When Al2InPAs2 [No. 44] is calculated with GGA-PBE, the longest P–X distance (X = first-shell neighbor) is 2.571 Å.
When TiNa4P2O9 [No. 67] is calculated with GGA-PBEsol, the longest P–X distance (X = first-shell neighbor) is 1.577 Å.
When Al3GaPAs3 [No. 8] (uniaxial strain ε = +0.8% along [010]) is calculated with GGA-PBE, the longest P–X distance (X = first-shell neighbor) is 2.423 Å and the average strain perpendicular to the loading direction is -0.190 %.
We ran GGA-PBEsol on In3GaP3Sb [Pm] (-1% uniaxial strain along [010]) and found that its longest P–X distance (X = first-shell neighbor) is 2.648 Å and its average strain perpendicular to the loading direction is 0.263 %.
We ran GGA-PBEsol on B4N3P [Cm] (-1.5% biaxial strain in the (001) plane) and found that its longest P–X distance (X = first-shell neighbor) is 1.845 Å and its εzz (z normal to the (001) plane) is 0.778 %.
When ordered GaP0.5As0.5 [No. 8] (uniaxial strain ε = +3% along [100]) is calculated with GGA-PBEsol, the longest P–X distance (X = first-shell neighbor) is 2.416 Å and the average strain perpendicular to the loading direction is -0.697 %.
When Al2InP3 [No. 25] (uniaxial strain ε = +2% along [010]) is calculated with r²SCAN, the longest P–X distance (X = first-shell neighbor) is 2.554 Å and the average strain perpendicular to the loading direction is -0.531 %.
We ran GGA-PBE on In2Sr4PN [No. 38] (uniaxial strain ε = +1% along [100]) and found that its longest P–X distance (X = first-shell neighbor) is 2.998 Å and its average strain perpendicular to the loading direction is -0.306 %.